DFT results

formula & symmetry & system & functional & result \\
\hline
PbCdSn$_{4}$S$_{6}$ & P2/m & at 6 gigapascals & r2SCAN meta-GGA & longest S bond length in the first coordination shell 2.913 angstrom; volumetric strain -8.251 % \\
C$_{6}$H$_{12}$S$_{2}$ & P$\bar{1}$ & at 0.5 gigapascals & HSE06+D3 & longest S bond length in the first coordination shell 1.791 angstrom; volumetric strain -5.280 % \\
ordered ScSe$_{0.2}$S$_{0.8}$ & Immm & [100] axis strained uniaxially by -1.5% & r2SCAN meta-GGA & longest S bond length in the first coordination shell 2.639 angstrom; strain averaged over the two transverse directions 0.488 % \\
C$_{4}$H$_{12}$F$_{4}$O$_{2}$S$_{2}$Sn$_{2}$ & P$\bar{1}$ & at 4.5 gigapascals & r²SCAN+D3(BJ) & longest S bond length in the first coordination shell 1.536 angstrom; volumetric strain -18.47 % \\
sulfur & Cmcm & at 4.5 gigapascals & HSE06+D3 & longest S bond length in the first coordination shell 1.854 angstrom; volumetric strain -21.82 % \\
ZrTeS2 & Pm & +2% biaxial strain in the (001) plane & r²SCAN+D3(BJ) & longest S bond length in the first coordination shell 3.236 angstrom; strain perpendicular to the (001) plane -1.448 % \\
wurtzite-stannite copper cadmium germanium sulfide & Pmn2$_{1}$ & -0.5% equibiaxial strain in (010) & HSE06 hybrid DFT & longest S bond length in the first coordination shell 2.554 angstrom; strain perpendicular to the (010) plane 0.499 % \\
SnMoS$_{4}$ & Pmma & +1.6% equibiaxial strain in (010) & rev-vdW-DF2 & longest S bond length in the first coordination shell 2.731 angstrom; strain perpendicular to the (010) plane -0.751 % \\
MoReS4 & P21/m & at 8 GPa & r²SCAN+D3(BJ) & longest S bond length in the first coordination shell 2.469 angstrom; volumetric strain -10.62 % \\
Ni$_{2}$AgS$_{4}$ & P2/m & at 6 gigapascals & r2SCAN meta-GGA & longest S bond length in the first coordination shell 2.692 angstrom; volumetric strain -6.345 % \\
Pb$_{2}$CdSn$_{3}$S$_{6}$ & C2/m & [100] axis strained uniaxially by -1% & DFT (PBEsol) & longest S bond length in the first coordination shell 3.177 angstrom; strain averaged over the two transverse directions 0.230 % \\
C$_{10}$H$_{4}$Br$_{2}$N$_{4}$S$_{4}$ & P2$_{1}$/c & at 2 gigapascals & r²SCAN+D3(BJ) & longest S bond length in the first coordination shell 1.725 angstrom; volumetric strain -10.57 % \\
C$_{24}$H$_{16}$S$_{2}$ & P2$_{1}$ & at 1 gigapascals & rVV10 & longest S bond length in the first coordination shell 1.775 angstrom; volumetric strain -5.682 % \\
Fe4Sb4Se3S & P1 & - & r2SCAN meta-GGA & longest S bond length in the first coordination shell 2.310 angstrom \\
ordered Zr$_{0.5}$Ti$_{0.5}$S$_{0.5}$Se$_{1.5}$ & Pm & [001] axis strained uniaxially by +1.5% & r²SCAN+rVV10 & longest S bond length in the first coordination shell 2.556 angstrom; strain averaged over the two transverse directions -0.303 % \\
Cs$_{2}$SeS$_{2}$ & Cmc2$_{1}$ & [001] axis strained uniaxially by -3% & HSE06 hybrid DFT & longest S bond length in the first coordination shell 2.214 angstrom \\